Computed values

(101) tetragonal Sn4SbAs2 surface in I-42m, #121, 15.7-Å-thick slab
functional: PBEsol
surface energy per unit area: 0.5 J m-2

(110) α-ZrSi surface, 8.3-Å-thick slab
functional: SevenNet-l3i5 (machine-learned potential)
surface energy per unit area: 1.8 J m-2